Simulation summary

HSE06 run on V_O + H near the interface of a-La2O3 on a-SiO2, 1.8 Å into the amorphous La2O3 from interface 1 (remark: one site in one model; the glass itself may hold the carrier; this method missed its lab check) finished: transition level above valence band of amorphous La2O3 (+1/0) = 4.17 eV
HISS run on a-La2O3/a-HfO2 interface with a nearby oxygen vacancy, 1.3 Å into the amorphous HfO2 from interface 1, at a site bonded to 3 Hf + 1 La (remark: one site in one model; a metastable level in HSE06; the glass itself may hold the carrier; not converged with the cell's size; the same calculation in HSE06 missed its lab check) finished: transition level above valence band of amorphous La2O3 (-1/-2) = 4.80 eV